r2SCAN meta-GGA gives a-Si0.87Sr0.07B0.06O1.31N0.39 (remark: a learned potential made the glass) a static dielectric constant of 5.76.
r2SCAN meta-GGA predicts that a-Te51Sb25Ga24 (remark: a learned potential made the glass) has a static dielectric constant of 28.4.
r2SCAN meta-GGA gives amorphous WO3/Nb2O5-doped TeO2 (17 mol% WO3 and 6.4 mol% Nb2O5) (remark: a learned potential made the glass) a static dielectric constant of 25.2.
r2SCAN meta-GGA gives a-Zn0.48In0.4Ga0.12O1.26 (remark: a learned potential made the glass) a static dielectric constant of 13.4.
r2SCAN meta-GGA predicts that amorphous SiO2/In2O3-doped SnO2 (14.7 mol% SiO2 and 5.3 mol% In2O3) (remark: a learned potential made the glass) has a static dielectric constant of 12.5.
r2SCAN meta-GGA gives amorphous Zr73Al27 oxide (remark: a learned potential made the glass) a static dielectric constant of 18.9.
r2SCAN meta-GGA gives a-Ge32As27Te27S14 (remark: a learned potential made the glass) a static dielectric constant of 19.0.
r2SCAN meta-GGA gives a-ZnO-SnO2-In2O3-Ga2O3 (32.7 mol% SnO2, 13.2 mol% In2O3 and 12.6 mol% Ga2O3, balance ZnO) (remark: a learned potential made the glass) a static dielectric constant of 13.5.
r2SCAN meta-GGA gives a-Y0.92Sc0.08O1.25N0.17 (remark: a learned potential made the glass) a static dielectric constant of 17.7.
r2SCAN meta-GGA predicts that amorphous In2O3/Al2O3-doped SnO2 (15.8 mol% In2O3 and 5.5 mol% Al2O3) (remark: a learned potential made the glass) has a static dielectric constant of 14.4.
r2SCAN meta-GGA predicts that a-GeO2-Ta2O5-HfO2 (21.2 mol% HfO2 and 17.6 mol% Ta2O5, balance GeO2) (remark: a learned potential made the glass) has a static dielectric constant of 10.6.
r2SCAN meta-GGA gives amorphous Ta2O5-doped HfO2 (14.3 mol% Ta2O5) (remark: a learned potential made the glass) a static dielectric constant of 19.4.
r2SCAN meta-GGA predicts that a-C41Si39N13O7 (density 2.547 g/cm³) (remark: a learned potential made the glass) has a static dielectric constant of 10.8.
r2SCAN meta-GGA predicts that amorphous In49Sn37Si14 oxide (remark: a learned potential made the glass) has a static dielectric constant of 13.5.
r2SCAN meta-GGA gives a-TiO2-Al2O3-HfO2 (32.9 mol% HfO2 and 22 mol% Al2O3, balance TiO2) (remark: a learned potential made the glass) a static dielectric constant of 18.3.
r2SCAN meta-GGA predicts that a-Si0.25Te0.75 (remark: a learned potential made the glass) has a static dielectric constant of 14.7.
r2SCAN meta-GGA gives a-ZrO2-Y2O3-TiO2 (21.2 mol% Y2O3 and 7.3 mol% TiO2, balance ZrO2) (remark: a learned potential made the glass) a static dielectric constant of 21.6.
r2SCAN meta-GGA predicts that a-Zn0.53Sn0.26In0.21O1.365 (remark: a learned potential made the glass) has a static dielectric constant of 14.6.
r2SCAN meta-GGA gives amorphous Sn64In17Si10W9 oxide (remark: a learned potential made the glass) a static dielectric constant of 15.4.
r2SCAN meta-GGA predicts that a-HfO2-SiO2 (35 mol% SiO2, balance HfO2) (remark: a learned potential made the glass) has a static dielectric constant of 11.9.
r2SCAN meta-GGA gives a-Ga2O3-SnO2-In2O3-WO3 (17.4 mol% SnO2, 8.7 mol% WO3 and 4.3 mol% In2O3, balance Ga2O3) (remark: a learned potential made the glass) a static dielectric constant of 11.9.
r2SCAN meta-GGA predicts that a-Hf0.62Si0.38O1.06N0.62 (remark: a learned potential made the glass) has a static dielectric constant of 16.2.
r2SCAN meta-GGA predicts that a-ZnO-Ga2O3-In2O3-SnO2 (13.4 mol% SnO2, 11 mol% Ga2O3 and 11 mol% In2O3, balance ZnO) (remark: a learned potential made the glass) has a static dielectric constant of 13.9.
r2SCAN meta-GGA gives amorphous Ga2O3-doped ZnO (13.6 mol% Ga2O3) (remark: a learned potential made the glass) a static dielectric constant of 12.5.